Calculated properties

Compound; Symmetry; System; Functional; Remark; Result; measured
Rh-Ni compound Rh₂Ni₃; Immm; -; PET-OMat-S (machine-learned potential); -; "shear modulus (Hill average) 92.83 GPa; Young's modulus (Hill average) 240.6 GPa; Poisson's ratio (Hill average) 0.296; longitudinal speed of sound in a polycrystal 5.555 km/s; transverse speed of sound in a polycrystal 2.990 km/s; elastic Debye temperature 431.6 K"; -
FeGa₃ (iron trigallide); P4₂/mnm; lithium at the iron position, 1 of 8 replaced; SevenNet-l3i5 (machine-learned potential); -; substitution energy 0.9 eV; -
Zr-Ta-V-Nb compound Zr₂TaVNb₁₂; Imm2; -; MACE-MPA-0 (machine-learned potential); -; formation energy 0.1 eV/atom; -
W-Ru-Pt compound W₂RuPt; I4/mmm; neutral platinum-site vacancy, supercell size: 32 atoms; r²SCAN; -; density of states within about 0.4 eV of the Fermi level 0.535 states/eV per atom; -
Nb2PtGa3; P63/mmc; (10-10) surface, 8.9 Å film; HSE; -; computed band gap 0.0 eV; -
TaNbInC; P-6m2; -; HSE; -; density of states within about 0.4 eV of the Fermi level 0.336 states/eV per atom; -
D022 niobium trialuminide; -; scandium at the aluminum position (site 2 of 2), 1 of 27 replaced; r²SCAN; -; density of states within about 0.4 eV of the Fermi level 0.199 states/eV per atom; -
CoNiCuAl2; P3m1; (11-20) surface, 5.9 Å film; mBEEF; doubtful: it includes the strain energy of another functional's geometry; surface energy 1.7 J/m2; -
Sn₂NbTe₄Se₂; C2/m; -; rVV10; -; volume 30 Å³/atom; -
Mg3V2O8; Cmce; -; HSE; -; "computed widest gap near the Fermi level 5.103 eV; computed gap between filled and empty levels 5.103 eV"; optical gap = 3.85 eV (fundamental absorption boundary, optical absorption)
Sc-Rh-Pd-In compound Sc₄RhPd₂In; R3̄m; -; r²SCAN+rVV10; -; density of states within about 0.4 eV of the Fermi level 0.578 states/eV per atom; -
erbium silver telluride (ErAgTe₂); P4̄2₁m; -; r²SCAN; -; volume 30 Å³/atom; -